Hf2MnB2 (space group P4/mbm), Cu substituting for Mn, 1 in 6
functional: HSE06
substitutional energy: -0.84 eV